First-principles data

r²SCAN+rVV10 run on cubic GeSe finished: density = 5.76 g/cm³, cohesive energy = 3.54 eV/atom, states at Fermi level = 0.003 per eV per atom [experimental value: GeSe (Pnma): cohesive energy 642 kJ/mol (heats of formation); GeSe (orthorhombic, Pnma): density 5.6 g/cm³ (298 K)]
DFT (r2SCAN) run on In2Se3 [Pc] finished: formation energy = -0.67 eV per atom [experimental value: In2Se3 (phase not stated): formation enthalpy -345.6 kJ/mol (298 K)]
DFT (r2SCAN) run on Hf2AuC(0001) surface [P6_3/mmc] finished: surface energy = 1.66 J/m²
DFT (r2SCAN) run on Ti2Co2SnSe(001) surface [P-4m2], no spin (remark: may be polar) finished: surface energy = 2.01 J/m²
DFT (r2SCAN) run on hawleyite (CdS), temperature: 300, grain: 50 finished: lattice thermal conductivity in its best direction at 300 K by the Boltzmann equation in r2SCAN = 14.92 W/(m K), mean lattice thermal conductivity with one isotope of each element at 300 K by the Boltzmann equation in r2SCAN = 15.73 W/(m K), share of the heat-carrying phonons' scattering that is by four-phonon collisions at 300 K by the Boltzmann equation in r2SCAN = 33.5 %, free path beyond which half of the heat is carried at 300 K by the Boltzmann equation in r2SCAN = 155.2 nm, lattice thermal conductivity along a at 300 K by the Boltzmann equation in r2SCAN = 14.92 W/(m K), lattice thermal conductivity along b at 300 K by the Boltzmann equation in r2SCAN = 14.92 W/(m K) [experimental value: CdS (greenockite, P63mc): thermal conductivity 14 W/(m K) (in the basal plane)]
AMSET without the carriers' screening of phonons (r²SCAN's bands fitted to HSE06's, with spin-orbit coupling) run on In2GaAlSiTe4 [P-3m1] finished: mobility of electrons at 600 K by AMSET = 83 cm²/(V s), peak power factor with electrons at 600 K by AMSET = 21.9 μW/(cm K²), Seebeck coefficient with 10¹⁹ electrons per cm³ at 600 K by AMSET = -352 μV/K, peak figure of merit with electrons at 600 K for an assumed lattice = 0.81, mobility of electrons at 600 K by AMSET along the second-best axis = 111 cm²/(V s), rate at which polar phonons scatter electrons in the pure crystal at 600 K = 46.9 per ps
DFT (r2SCAN) run on Ca3Al2Ge3O12 [C2] finished: shear modulus = 60 GPa, Young's modulus = 154 GPa
Boltzmann equation in r²SCAN run on Al2Si2O7 [C2/c], temperature: 300 finished: mean lattice thermal conductivity at 300 K by the Boltzmann equation in r2SCAN = 21.74 W/(m K), lattice thermal conductivity in r2SCAN at 300 K in the worst direction = 20.1 W/(m K), ratio of the best direction's lattice thermal conductivity to the worst's at 300 K by the Boltzmann equation in r2SCAN = 1.20, mean width of the phonons, as a share of their frequency, at 300 K by the Boltzmann equation in r2SCAN = 0.74 %, share of the lattice thermal conductivity that is tunnelling between modes at 300 K by the Boltzmann equation in r2SCAN = 2.51 %